## Y4Ni3Pt (Pm)
DFT-r2SCAN results
elastic modulus c46: 1.2 GPa

## TaNb2Mo (P4/mmm)
DFT-r2SCAN results
elastic modulus c11: 311 GPa
elastic modulus c12: 157 GPa
elastic modulus c13: 152 GPa
elastic modulus c33: 296 GPa
elastic modulus c44: 32.1 GPa
elastic modulus c66: 33.9 GPa

## ordered Hf0.5Ti2.5In2 (P4/mmm)
DFT-r2SCAN results
elastic modulus c11: 204 GPa
elastic modulus c12: 38.3 GPa
elastic modulus c13: 65.9 GPa
elastic modulus c33: 159 GPa
elastic modulus c44: 81.2 GPa
elastic modulus c66: 36.2 GPa

## Na3Ca3AlAs4 (P63mc)
r²SCAN+rVV10 results
elastic modulus c11: 75.5 GPa
elastic modulus c12: 28.9 GPa
elastic modulus c13: 20.7 GPa
elastic modulus c33: 83.4 GPa
elastic modulus c44: 21.6 GPa